Calculations on the reaction Sc-O + H2O → Sc-OH + H-O of one molecule with one Sc-O bond in amorphous Sc2O3 (at one 2.11 Å bond picked for a low transition state and for a low product, with the attacked Sc bonded to 6 O, and the leaving O to 4 Sc at angles of 101°, 104° and 113° to the bond, before the molecule comes) with r²SCAN+rVV10 (remark: a learned potential made the glass) yield a Bader charge on Sc at the site of attack of 2.05 e and a q_Bader(leaving O) of -1.37 e.